First-principles data

crystal  symmetry  system  functional  remark  result
gaseous CoCl2(NCMe)  -  name: (acetonitrile)dichlorocobalt  ωB97M-V//ωB97X-D3(BJ)  not checked against measurements; the ion may have a lower form  adiabatic electron affinity (anion is a weakly bound complex of fragments) 2.12 eV
NbN  P-6m2  O migration by the interstitial mechanism, in the slowest direction, within the (001) plane  PBEsol + harmonic transition-state theory on rescaled r2SCAN geometries and vibrations  not checked against measurements; a lower path may have been missed; most of the impurity would be trapped at vacancies, so a measured diffusivity would be lower  log10 of the diffusion coefficient in m²/s at 100 °C -55.1; log10 of the diffusion coefficient in m²/s at 400 °C -33.0; log10 of the diffusion coefficient in m²/s at 800 °C -22.8; apparent activation energy of the diffusion coefficient at 400 °C 3.67 eV; base-10 logarithm of the Arrhenius prefactor for diffusion in m²/s at 400 °C -5.6
decomposition of surface-bound CH₃CH₂I to surface-bound C₂H₅ and iodine adatom on Cu(111)  -  -  r2SCAN+rVV10//rev-vdW-DF2  not checked against measurements  reaction energy E_rxn, non-interacting separate adsorbates -0.97 eV
monoclinic Ga₂O₃  -  complex formed by titanium on the gallium site and a vacant gallium site (TiGa–VGa), global-minimum configuration found for each charge state  r2SCAN meta-GGA  not checked against measurements  defect relaxation volume for q = 0 -3.4 Å3
Si(100)-(2×1), with one F on each dimer atom  -  O atom (bonded to C and Al, and to Si of the surface) of intact adsorbed AlMe2(OiPr), coverage 0.85 per nm²  PBEsol ΔSCF on r2SCAN+rVV10 geometries  its lab check passed, but had no case like this; at best metastable, as a reacted form is lower  binding energy Eb of the oxygen 1s level with respect to the vacuum level of the surface without adsorbates (calibrated to one measured line) 538.87 eV
(101) face of α-cristobalite (SiO₂) bearing 4.9 single silanols (≡Si–OH) per square nanometre  -  reaction O-SiH2(NMe2)* + H2O → O-SiH2(OH)* + HNMe2 (co-reactant's ligand exchange; following O-H* + SiH2(NMe2)2 → O-SiH2(NMe2)* + HNMe2; the grafted Si is bonded to one O of the surface), simulation cell of area 1.63 nm²  RPBE//r2SCAN+rVV10  not checked against measurements  reactant adsorption energy (negative if bound) -0.37 eV; ΔE_rxn (separated reactants → separated products) -0.25 eV; E(separated products) − E(separated reactants) at the best site found -0.67 eV; ΔE_rxn from separated reactants to products still adsorbed on the surface -0.29 eV; energy cost of releasing the product molecule from the surface into the gas phase 0.04 eV
4H-SiC  -  complex formed by titanium on the silicon site and the nitrogen interstitial (Ti_Si–Nᵢ), 4H polytype, charge 0, spin 1/2, on the quasi-cubic site of Si, about Cs symmetry, nucleus: Si with 1 N at 1.67 Å and 3 C at 1.85 to 1.86 Å, 1.67 Å from the atom with the most spin  r2SCAN on HSE06 geometries  -  atomic spin population (Voronoi partitioning) 0.002 electrons
InGaZnO₄ in non-crystalline form  -  reaction Ga-O + H2O → Ga-OH + H-O of one molecule with one Ga-O bond, for one 1.91 Å Ga–O bond chosen for a low-energy transition state, attacked Ga bonded to 5 O, leaving O bonded to 2 Ga and 1 In at 104° and 105° to that bond  r2SCAN+rVV10  this method missed its lab check on reaction energies; a learned potential made the glass; other bonds change too; the search is unsure in glasses with a metal  energy change on reaction, starting from the free gas and the gas-free glass (negative when favoured) -0.67 eV
a-InGaZnO (In:Ga:Zn = 1:1:4)  -  O atom (of a hydroxyl; neighbours Zn at 1.97 Å (which has 4 O), Zn at 2.08 Å (5 O), Zn at 2.21 Å (5 O); H at 0.976 Å; 0.98 Å from the defect) at interstitial H (charge +1; as a hydroxyl; nearest metals Zn at 2.4 Å, Zn at 2.5 Å, Zn at 2.5 Å, Zn at 2.7 Å and In at 3.2 Å)  HSE06 on r2SCAN geometries  such values missed their lab check; a learned potential made the glass  NQCC C_Q for ¹⁷O -5.74 MHz; asymmetry parameter η of the electric field gradient tensor 0.55
a-InGaZnO (In:Ga:Zn = 2:3:1)  -  O atom (neighbours Ga at 1.87 Å (which has 4 O), In at 2.20 Å (6 O), Zn at 2.22 Å (5 O), In at 2.24 Å (6 O)), pristine, quenched model 7, 1 eV broadening, energies calibrated against the measured ZnO peak  r2SCAN with a full core hole  such values missed their lab check; a learned potential made the glass  5th peak energy in O K-XANES (of 5 peaks) 545.4 eV
clean (0001) surface of ruthenium  -  band of the antisymmetric W-F stretch of F bonded to Ru and W (the higher in wavenumber of 2 such; one mode per cell) at the reacting site after the step WF6 → WF5* + F*, simulation cell of 1.0 nm²  DFT (PBEsol)  the product may have lower forms  average interatomic distance in the bonds that stretch 1.983 Å
La-P co-doped m-HfO₂ (P21/c), 3.12 cat% La and 3.12 cat% P  -  σ = 0, single SQS configuration, Hf₃₀LaPO₆₄  HSE06 hybrid DFT  not checked against measurements  mean electronic dielectric constant 4.17
zinc-blende InP  -  rhenium on the indium site (ReIn), net spin moment: 2 μB for charge +2, 1 μB for charge +1  DD-r2SCAN  -  mass-weighted displacement ΔQ between charge states +2 and +1 1.46 amu^½ Å; max. atomic displacement, +2/+1 0.04 Å
interstitial oxygen near the interfaces of SiO₂ with the two polar faces of 4H-SiC (model 3)  -  Si-face 4H-SiC(0001)/SiO₂ interface 1, 5.6 Å on the 4H-SiC side, 1 C + 2 Si coordination for charge +2, 4 Si coordination for charge -2  HISS  one site in one model; a charge may be bound only by the small cell; its depth differs with its charge; the same calculation in HSE06 missed its lab check  defect effective U parameter centered on charge state 0 3.49 eV; defect effective U parameter centered on charge state -1 -2.01 eV
oxygen at an interstitial site near the junction of monoclinic-phase HfO₂(001) and amorphous SiO₂  -  0.3 Å into the monoclinic HfO2 from interface 2, bonded to 2 Si at charge +2, bonded to 2 Si at charge -2  HSE06 hybrid DFT  one site in one model; the defect moves or rebonds away from this site  net magnetic moment (spin only) in charge state -1 1 Bohr magnetons; closest-neighbor bond length of the O atom, to Si, charge state -1 1.595 Å; IAO partial charge on O (charge state -1) -0.91 e; largest Hirshfeld-projected spin on any one atom, an O atom, charge state -1 0.73 Bohr magnetons
a bilayer of GaSe-type Ga2SSe (S-Ga-Ga-Se from the bottom) on ZrS2 midway between AbC AbbA and AbC BccB stacking  -  sites lettered from the bottom, anions in capitals, strained to a common lattice  rev-vdW-DF2  not checked against measurements; sensitive to the choice of valence shells  energy relative to AbC AbbA stacking 23.59 meV per unit cell; vertical separation between the closest atomic planes of neighboring layers 3.133 Å
cubic OsAl  #221  vacancy-mediated gold diffusion, Os-site substitutional–vacancy pair, vacancy also on the Os site  RPBE on r2SCAN geometries  not checked against measurements  vacancy–solute binding energy, positive for attraction 0.27 eV
trigonal V₂N  #162  one B atom captured by the V monovacancy  RPBE on rescaled r2SCAN geometries  not checked against measurements; the lowest interstitial has a host atom off its site, which may take a high barrier to reach; in the undisturbed crystal it would dissolve less, bind to vacancies more strongly and perhaps move faster  base-10 logarithm of the number of vacancies per host atom needed to bind half of the boron atoms at 100 °C -4.5; base-10 logarithm of the number of vacancies per host atom needed to bind half of the boron atoms at 400 °C -2.9; base-10 logarithm of the number of vacancies per host atom needed to bind half of the boron atoms at 800 °C -2.1
YAG (Y₃Al₅O₁₂)  #230  chromium on the yttrium site (CrY)  r2SCAN meta-GGA  -  N_unpaired (q = +2) 1; N_unpaired (q = +1) 2; N_unpaired (q = 0) 3; N_unpaired (q = -1) 4; Cr site-projected magnetic moment inside the PAW augmentation sphere, defect charge +2 1.48 Bohr magnetons; Cr site-projected magnetic moment inside the PAW augmentation sphere, defect charge +1 2.06 Bohr magnetons
zinc-blende CdTe  #216  germanium on the cadmium site (GeCd), net spin moment: 1 μB for charge +1, 0 μB for charge 0  HSE06 hybrid DFT  such energies were too low in their lab check  Eem for electron capture at q = +1 (vertical, if radiative) 0.49 eV; vertical photoionization energy for electron emission from charge state 0 1.06 eV; vertical emission energy for radiative hole capture at charge state 0 0.45 eV; E_opt (vertical), hole photoionization to the valence band from charge +1 1.03 eV
the gas-phase protolysis HfHCl3 + H2 → HfH2Cl2 + HCl  -  -  ωB97X-D3(BJ)  -  ΔS of reaction at 1 bar and 298 K 29.0 J/(mol K); ΔZPE of reaction 3.6 kJ/mol
MoTe₂ (2H polytype, P63/mmc) containing 2.6×10²⁰ As atoms per cm³ on 1% of its Te lattice sites  -  bulk layered structure, periodically repeated neutral impurities, r2SCAN+rVV10 lattice of the pure host, spin-orbit coupling not included  r2SCAN on r2SCAN+rVV10 geometries  not checked against measurements  doping-induced shift of the lowest level of the split valence band edge (minority spin) -0.195 eV; minority-spin spectral weight carried by the lowest level arising from the splitting of the valence band maximum (VBM) 12 %; ΔE_VBM (doped − undoped, 2nd-lowest sublevel, minority spin) 0.067 eV; spectral weight of the second-lowest minority-spin level derived from the valence-band edge 84 %
bare Ge(100) in the p(2×2) buckled-dimer reconstruction  -  N atom (in C4H12NSi; bonded to 2 C and Si) of the adsorbed product of the step SiH2(NEt2)2 → SiH2(NEt2)* + NEt2*, adsorbate coverage of 0.78 per nm²  PBEsol ΔSCF on r2SCAN+rVV10 geometries  its lab check passed, but had no case like this; the product may have lower forms  binding energy Eb of the nitrogen 1s level with respect to the vacuum level of the surface without adsorbates (calibrated to one measured line) 402.94 eV
additional F atom in a-Cu₅₀Ta₅₀  -  single cell, lowest-energy site, Ta neighbors at 2.11, 2.15, 2.24 and 2.57 Å  r2SCAN meta-GGA  a learned potential made the glass  Bader effective charge of F -0.83 e; approximate partial atomic volume of fluorine 9.1 Å3; Δr_max over all host atoms (found for Cu) 0.93 Å